Within DFT (r2SCAN), tetragonal CuPdS$_2$ [P4$_2$/mmc] is found to have a volumetric mass density of 5.37 g/cm³, a formation energy with respect to competing phases of 31 meV/atom, a cohesive energy (E$_{coh}$) of 3.82 eV/atom and a DOS(E$_F$) of 0.52 per eV per atom.
YTeBr [Pmmn] was studied in r2SCAN+rVV10, where its theoretical VBM–CBM gap equals 1.59 eV.